Simulation summary

| formula | space group | case | functional | remark | substitution energy [eV] |
|---|---|---|---|---|---|
| Ga5AlAs4Sb2 | P3m1 | point defect Bi_Sb (next to 4 Ga), 1 in every 8 substituted | PBEsol+D3(BJ) | doubtful: it includes the strain energy of another functional's geometry | 0.53 |
| Ca2VIr3 | P6_3/mmc | point defect Ti_V, 1 in every 6 substituted | MS-B86bl | doubtful: it includes the strain energy of another functional's geometry | -0.68 |
| Y5Ni2Te | Fmmm | Se substituting for Te, 1 in 4 | vdW-DF-cx | doubtful: it includes the strain energy of another functional's geometry | -0.46 |
| BaMgGa | P4/nmm | point defect Cd_Ga, 1 in every 8 substituted | GGA-PBEsol | - | 0.27 |